Simulation summary

According to r2SCAN meta-GGA, As2 Pt1 Zn1 [R3m] has a theoretical band gap of 0.00 eV.

According to CHGNet 0.3.0 (machine-learned potential), Ge3 V1 [Pm-3n] (+1.5% uniaxial strain parallel to [111]) has a V/N of 16.4 Å^3/atom.

At the MACE-MPA-0 (machine-learned potential) level, InAlPBi [P3m1] shows a minimum optical phonon frequency ω_min at the Γ point (imaginary modes negative) of 48.61 cm-1.

At the DFT (PBE) level, In1 N2 Sc1 [P-3m1] shows a theoretical band gap of 0.73 eV.